Calculated properties

| formula | space group | functional | result |
|---|---|---|---|
| Zr2Co2Ag | P4/mbm | DFT-r2SCAN | interband ε2 (0.5 eV) 54; interband ε2 (0.75 eV) 40; interband ε2 (1 eV) 32; interband ε2 (1.25 eV) 28; interband ε2 (1.5 eV) 31; interband ε2 (2 eV) 25 |
| VMo4Rh5 | Pmmm | DFT-r2SCAN | interband ε2 (0.5 eV) 39; interband ε2 (0.75 eV) 29; interband ε2 (1 eV) 39; interband ε2 (1.25 eV) 48; interband ε2 (1.5 eV) 51; interband ε2 (2 eV) 42 |
| Nb₆O | C2/m | DFT-r2SCAN | interband ε2 (0.5 eV) 71; interband ε2 (0.75 eV) 58; interband ε2 (1 eV) 51; interband ε2 (1.25 eV) 45; interband ε2 (1.5 eV) 38; interband ε2 (2 eV) 27 |
| HfTaCu₂Ge₄ | P4mm | DFT-r2SCAN | interband ε2 (0.5 eV) 20; interband ε2 (0.75 eV) 26; interband ε2 (1 eV) 33; interband ε2 (1.25 eV) 37; interband ε2 (1.5 eV) 37; interband ε2 (2 eV) 28 |
| TiTaPdPt | P4mm | DFT-r2SCAN | interband ε2 (0.5 eV) 44; interband ε2 (0.75 eV) 41; interband ε2 (1 eV) 42; interband ε2 (1.25 eV) 37; interband ε2 (1.5 eV) 28; interband ε2 (2 eV) 23 |
| Cu₃WSe₄ | P-43m | DFT-r2SCAN | interband ε2 (3 eV) 7.6; interband ε2 (5 eV) 4.0 |
| Ta2PtSe2S4 | C2/m | r²SCAN+rVV10 | interband ε2 (0.5 eV) 3.9; interband ε2 (0.75 eV) 4.1; interband ε2 (1 eV) 2.9; interband ε2 (1.25 eV) 2.3; interband ε2 (1.5 eV) 3.8; interband ε2 (2 eV) 4.2 |
| NiRu₃Ga₄ | Pmmm | DFT-r2SCAN | interband ε2 (0.5 eV) 48; interband ε2 (0.75 eV) 30; interband ε2 (1 eV) 19; interband ε2 (1.25 eV) 13; interband ε2 (1.5 eV) 15; interband ε2 (2 eV) 15 |
| CaIrAl2 | Pnma | DFT-r2SCAN | interband ε2 (0.5 eV) 39; interband ε2 (0.75 eV) 27; interband ε2 (1 eV) 28; interband ε2 (1.25 eV) 28; interband ε2 (1.5 eV) 21; interband ε2 (2 eV) 17 |
| ZrTi₂Ge | Cmcm | DFT-r2SCAN | interband ε2 (0.5 eV) 42; interband ε2 (0.75 eV) 28; interband ε2 (1 eV) 28; interband ε2 (1.25 eV) 26; interband ε2 (1.5 eV) 31; interband ε2 (2 eV) 17 |
| Sc₂SbTe | P6₃/mmc | r²SCAN+rVV10 | interband ε2 (0.5 eV) 8.6; interband ε2 (0.75 eV) 17; interband ε2 (1 eV) 14; interband ε2 (1.25 eV) 12; interband ε2 (1.5 eV) 9.5; interband ε2 (2 eV) 8.9 |
| CoRhGaAl | F-43m | DFT-r2SCAN | interband ε2 (0.5 eV) 21; interband ε2 (0.75 eV) 14; interband ε2 (1 eV) 17; interband ε2 (1.25 eV) 19; interband ε2 (1.5 eV) 22; interband ε2 (2 eV) 17 |
| Y₂MgZrO | P4/mmm | DFT-r2SCAN | interband ε2 (3 eV) 11; interband ε2 (5 eV) 4.5 |
| Sr₂IrCuIn₄ | Amm2 | DFT-r2SCAN | interband ε2 (0.5 eV) 80; interband ε2 (0.75 eV) 40; interband ε2 (1 eV) 27; interband ε2 (1.25 eV) 27; interband ε2 (1.5 eV) 20; interband ε2 (2 eV) 13 |
| BaPuTi₂O₆ | P4/mmm | r²SCAN+U | interband ε2 (3 eV) 0.60; interband ε2 (5 eV) 5.2 |
| Sc₄IrCu₃ | P4/mmm | DFT-r2SCAN | interband ε2 (3 eV) 7.7; interband ε2 (5 eV) 10 |
| SrCuAuGe2 | I-4m2 | DFT-r2SCAN | interband ε2 (0.5 eV) 23; interband ε2 (0.75 eV) 18; interband ε2 (1 eV) 11; interband ε2 (1.25 eV) 9.0; interband ε2 (1.5 eV) 7.3; interband ε2 (2 eV) 8.2 |
| SrPt₄Ge₂ | P4₂/mnm | DFT-r2SCAN | interband ε2 (0.5 eV) 55; interband ε2 (0.75 eV) 40; interband ε2 (1 eV) 32; interband ε2 (1.25 eV) 21; interband ε2 (1.5 eV) 24; interband ε2 (2 eV) 23 |
| Sc₈Ge₃AsTe₄ | R-3m | DFT-r2SCAN | interband ε2 (3 eV) 12; interband ε2 (5 eV) 8.1 |
| Zr₃Ni₇As₄ | C2/m | DFT-r2SCAN | interband ε2 (3 eV) 15; interband ε2 (5 eV) 9.1 |
| Ni₇Rh | Fm-3m | DFT-r2SCAN | interband ε2 (0.5 eV) 65; interband ε2 (0.75 eV) 42; interband ε2 (1 eV) 38; interband ε2 (1.25 eV) 38; interband ε2 (1.5 eV) 33; interband ε2 (2 eV) 26 |
| ordered Y₃CTe₁.₅S₀.₅ | C2/m | DFT-r2SCAN | interband ε2 (0.5 eV) 2.5; interband ε2 (0.75 eV) 0.88; interband ε2 (1 eV) 0.45; interband ε2 (1.25 eV) 0.91; interband ε2 (1.5 eV) 1.4; interband ε2 (2 eV) 6.9 |
| CuAu₂Ga₂ | Cmc2₁ | DFT-r2SCAN | interband ε2 (0.5 eV) 87; interband ε2 (0.75 eV) 74; interband ε2 (1 eV) 57; interband ε2 (1.25 eV) 39; interband ε2 (1.5 eV) 28; interband ε2 (2 eV) 22 |
| CaLaMg4 | Imm2 | DFT-r2SCAN | interband ε2 (3 eV) 5.8; interband ε2 (5 eV) 4.1 |